Computed values

Crystal; Space group; Case; experiment; Theory; Remark; Result
TaTi3Si4; Pmmm; -; -; PET-MAD-S 1.6 (machine-learned potential); -; volume 14.8 Å³ per atom
fluorite-type CoSi2; -; external pressure of 1.5 GPa; -; DFT-PBE; -; "density of states within about 0.2 eV of the Fermi level 0.350 states/eV per atom; mean Fermi velocity 7.369 10⁵ m/s"
WZrS4; P-6m2, #187; -; -; PBE+D3(BJ); doubtful; density of states within about 0.2 eV of the Fermi level 0.191 states/eV per atom
Zn3AuNi3Pt; P-4m2, #115; under biaxial strain of +0.8% in the (100) plane; -; DFT-PBE; doubtful: the average over energy may be far from the value at the Fermi level itself, and can even change the other way; density of states within about 0.2 eV of the Fermi level 0.670 states/eV per atom
InSc5N6; C2/m, #12; +1.6% biaxial (001) strain at constant perpendicular cell length; -; PET-OMAD-S (machine-learned potential); -; "energy relative to the unstrained cell 8.292 meV/atom; mean in-plane stress, positive in tension 7.002 GPa"
PbTiBa2O6; Amm2, #38; -; -; DFT-r2SCAN; doubtful; hole mass (harmonic mean over directions) 0.583 m_e
AlCuSSe; Pmm2, #25; -; -; DFT-r2SCAN; -; formation energy -0.85 eV per atom
Tl2Ba; P6_3/mmc, #194; -; -; DFT (LDA); -; volume 32.0 Å³ per atom
Cd2Cu2S3Se; Cm; -; -; DFT-PBEsol; -; "density 5.145 g/cm³; mean distance to the nearest neighbour 2.325 Å; lattice constant a 14.76 Å; lattice constant b 3.857 Å; lattice constant c 6.701 Å; β of the conventional cell 116.9 °"
SnCs2ICl5; I4mm, #107; +3% biaxial (100) strain at constant perpendicular cell length; -; DFT-PBE; -; "hole mass (harmonic mean over directions) 1.442 m_e; energy relative to the unstrained cell 2.670 meV/atom; mean in-plane stress, positive in tension 0.442 GPa"
S; P3_121, #152; -; S (orthorhombic, Fddd): bulk modulus 7.7 GPa; PBE+D4; -; bulk modulus 20 GPa
InGaP2; R3m; +1% biaxial strain in the (0001) plane; unstrained Ga0.5In0.5P (alloy, F-43m): band gap 1.9 eV (298 K, direct, random alloy (disordered Ga/In)); DFT-PBE; -; calculated smallest direct gap 0.550 eV